We ran revTPSS on TiC [P63/mmc] and found that its density of states within about 0.2 eV of the Fermi level is 0.120 states/eV per atom.
When eta-Cu2In is calculated with MS2, the density of states within about 0.2 eV of the Fermi level is 0.178 states/eV per atom.
We ran GGA-PBE on CuAl3 [C2/m] (+2.4% uniaxial strain along [100], other dimensions held) and found that its density of states within about 0.2 eV of the Fermi level is 0.357 states/eV per atom.
When MgAl2 [Cmcm] is calculated with WC, the density of states within about 0.2 eV of the Fermi level is 0.407 states/eV per atom.
When HfTa2Nb2C5 [R-3m] (-1.5% biaxial strain in the (0001) plane) is calculated with GGA-PBE, the density of states within about 0.2 eV of the Fermi level is 0.288 states/eV per atom, the energy relative to the unstrained cell is 10.18 meV/atom and the mean in-plane stress, positive in tension is -9.302 GPa.
We ran GGA-PBEsol on Sc3In2Ga3 [P-6m2] and found that its density of states within about 0.2 eV of the Fermi level is 0.822 states/eV per atom.
We ran r²SCAN on Sr2HfMnO6 [P4/mmm] (at 20 GPa) (remark: not the ground state; doubtful) and found that its density of states within about 0.2 eV of the Fermi level is 0.036 states/eV per atom and its spin polarisation near the Fermi level is 11.86 %.
We ran LDA on Si5Ge2Sn3 [R3m] (at 1.5 GPa) (remark: doubtful) and found that its density of states within about 0.2 eV of the Fermi level is 0.110 states/eV per atom.
We ran LDA on NaLaNi4Si2 [P-6m2] and found that its density of states within about 0.2 eV of the Fermi level is 0.685 states/eV per atom.
When PdZrP2 [P4/nmm] (on the lattice of NiZrP2) is calculated with r²SCAN, the density of states within about 0.2 eV of the Fermi level is 0.457 states/eV per atom.
When RuS2 [P63/mmc] is calculated with PBE+D3(BJ), the density of states within about 0.2 eV of the Fermi level is 0.918 states/eV per atom and the energy relative to the pyrite structure is 515.9 meV/atom.
We ran GGA-PBE on Mn2Co2N [Cmmm] (+1.5% uniaxial strain along [100], other dimensions held) and found that its density of states within about 0.2 eV of the Fermi level is 0.742 states/eV per atom, its largest spin moment on one atom is 2.541 μB, its energy relative to the unstrained cell is 1.869 meV/atom and its uniaxial stress, positive in tension is 3.989 GPa.